First-principles data

PBEsol predicts that S substituting for P in CsAgPSe3 (P21/c) (1 in 4) (remark: doubtful: the moment doesn't fit the electron count, so bands are partly filled on this k-mesh) has a M_tot per cell of 0.888 Bohr magnetons and a highest spin magnetic moment among all atomic sites of 0.178 Bohr magnetons. PET-OMat-S (machine-learned potential) gives Ni7Pt3 (C2/m, No. 12) (remark: without LO-TO splitting) a highest Γ-point phonon frequency of 252 cm^-1. HSE06 predicts that Cd substituting for Zn in Ca2Ag5Zn2 (P4/mmm) (1 in 8) has a substitution energy E_sub of 0.07 eV. BEEF-vdW gives the Zn3Ca2 (100) surface (Immm, No. 71) (t_film = 4.4 Å) (remark: doubtful: it includes the strain energy of another functional's geometry) a specific surface energy of 0.74 J/m². PBEsol gives the GaRhLa (11-20) surface (P63/mmc, No. 194) (t_film = 6.5 Å) a calculated VBM–CBM gap of 0.00 eV. r2SCAN gives the β-FeBiO3 (100) surface (Pnma, No. 62) (t_film = 5.5 Å) (remark: not the ground state) a calculated VBM–CBM gap of 0.85 eV. optPBE-vdW gives AuLaSrGe (F-43m, No. 216) a near-Fermi-level density of states (DOS, window half-width ≈ 0.4 eV) of 0.326 states/eV per atom. r2SCAN gives In6Zr5Mg (P-1, No. 2) a lattice constant a of 5.453 Å, a b of 6.280 Å and a lattice constant c of 8.274 Å. r²SCAN+SOC predicts that Al2GaIn3As6 (Cm, No. 8) has a calculated largest spacing between adjacent energy levels near the Fermi level of 0.774 eV and a calculated highest occupied to lowest unoccupied eigenvalue gap of 0.774 eV. HSE06 gives a neutral missing In atom in InTlRb2O4 (P2/m, No. 10) (simulation box of 32 atoms) a calculated largest spacing between adjacent energy levels near the Fermi level of 1.546 eV, a calculated highest occupied to lowest unoccupied eigenvalue gap of 0.000 eV, a M_tot per cell of 3 Bohr magnetons and a highest spin magnetic moment among all atomic sites of 0.302 Bohr magnetons. r2SCAN predicts that Mo7TaNb (Fmm2, No. 42) has a near-Fermi-level density of states (DOS, window half-width ≈ 0.4 eV) of 0.497 states/eV per atom and a formation energy referenced to the I4/mmm phases of NbMo8 and NbTa8 of -46.60 meV atom⁻¹. PBEsol gives a substitutional Fe impurity at the Co site (11-fold site) in Co6CaAs4 (P-6m2, No. 187) (1 out of 18) a near-Fermi-level density of states (DOS, window half-width ≈ 0.4 eV) of 0.708 states/eV per atom, a spin polarization near the Fermi level of -0.18 %, a M_tot per cell of 0.135 Bohr magnetons and a highest spin magnetic moment among all atomic sites of 0.102 Bohr magnetons.